* CrMo$_{7}$N$_{8}$ in P3m1, biaxial ε$_{∥}$ = +3.6%, (0001) plane: BLYP (remark: doubtful: the average over energy may be far from the value at the Fermi level itself, and can even change the other way) density of states within about 0.4 eV of the Fermi level 0.460 states/eV per atom
* C$_{7}$Ta$_{5}$W$_{2}$ in R-3m, biaxial ε$_{∥}$ = +1.5%, (0001) plane: r²SCAN density of states within about 0.4 eV of the Fermi level 0.352 states/eV per atom, energy relative to the unstrained cell 9.458 meV/atom, mean in-plane stress, positive in tension 9.052 GPa
* HfO$_{8}$V$_{3}$ in Pmmm: BLYP density of states within about 0.4 eV of the Fermi level 0.547 states/eV per atom, spin polarisation near the Fermi level 97.58 %, largest spin moment on one atom 1.090 μB
* GeSi$_{7}$W$_{4}$ in Pm, biaxial ε$_{∥}$ = +0.8%, (001) plane: PBE density of states within about 0.4 eV of the Fermi level 0.160 states/eV per atom, energy relative to the unstrained cell 2.764 meV/atom, mean in-plane stress, positive in tension 4.043 GPa
* AlMnRu$_{2}$ in I4/mmm, biaxial ε$_{∥}$ = -2%, (001) plane: LDA density of states within about 0.4 eV of the Fermi level 0.505 states/eV per atom, largest spin moment on one atom 2.314 μB
* Co$_{4}$Hf$_{4}$Si$_{7}$ in I4/mmm, biaxial ε$_{∥}$ = +1%, (001) plane: PBE density of states within about 0.4 eV of the Fermi level 0.467 states/eV per atom, energy relative to the unstrained cell 3.534 meV/atom, mean in-plane stress, positive in tension 4.149 GPa
* AlN$_{2}$P in P3m1: PBE+D3(BJ) density of states within about 0.4 eV of the Fermi level 0.163 states/eV per atom
* Ge4S5Se3 in P3m1, +2.4% shear strain between [1-100] and [0001]: LDA density of states within about 0.4 eV of the Fermi level 0.204 states/eV per atom
* MoS$_{8}$Ti$_{3}$ in P-6m2, ε_[11-20] = +1.6%, uniaxial: PBE+D3(BJ) (remark: doubtful) density of states within about 0.4 eV of the Fermi level 0.272 states/eV per atom
* Ge3Si5C5Sn3 in P3m1, +2% uniaxial strain along [1-100]: revTPSS density of states within about 0.4 eV of the Fermi level 0.159 states/eV per atom
* GePb$_{12}$Sn in R3m: AM05 density of states within about 0.4 eV of the Fermi level 0.303 states/eV per atom
* GeBiSbTe₄ in C2/m, monoclinic, -2.4% biaxial strain in the (001) plane, other dimensions held: PBEsol (remark: doubtful: the average over energy may be far from the value at the Fermi level itself, and can even change the other way) density of states within about 0.4 eV of the Fermi level 0.437 states/eV per atom
* Si8C5Ge3 in Pm: TPSS density of states within about 0.4 eV of the Fermi level 0.186 states/eV per atom
* TaNb3Co12 in Pmm2, -1.2% uniaxial strain along [010]: LDA density of states within about 0.4 eV of the Fermi level 1.114 states/eV per atom
* MoNb$_{2}$O$_{8}$W in Cmm2: TPSS density of states within about 0.4 eV of the Fermi level 0.388 states/eV per atom
* CNNbTi in Cm, +1.5% biaxial (001) strain at constant perpendicular cell length: PBEsol density of states within about 0.4 eV of the Fermi level 0.355 states/eV per atom, energy relative to the unstrained cell 9.528 meV/atom, mean in-plane stress, positive in tension 9.930 GPa